{"compound": "TaMn7La7O24", "space_group": "R3, rhombohedral", "method": "HSE06", "formation enthalpy [eV/atom]": -2.8}
{"compound": "PdSr8", "space_group": "Fm-3m, cubic", "method": "PBEsol, at 300 K with vibrations", "mean atomic volume at T = 300 K from the PBEsol functional with lattice vibrations [A^3/atom]": 48.29}